Calculated properties

amorphous InGaZnO4 quenched at 3 K/ps, Ga atom (bonded to 5 O; 3.31 Å from the defect) at an O vacancy holding one H (charge +1; as H on metal; the missing O was bonded to 1 In, 1 Ga and 2 Zn; nearest metals Zn at 1.8 Å, In at 2.2 Å, Zn at 2.3 Å, Zn at 3.0 Å and Ga at 3.1 Å) by LAK on r2SCAN geometries (remark: such values missed their lab check; a learned potential made the glass) => quadrupole coupling C_Q of ⁷¹Ga 7.8 MHz